Simulation summary

Crystal  Space group  Case  Functional  HSE06 adsorption energy of CO [eV]
Ca<sub>5</sub>Al<sub>2</sub>Sb<sub>6</sub>(110) slab  Pbam  slab: large  the study of adsorption in HSE06 (starting from r2SCAN's structures)  -0.59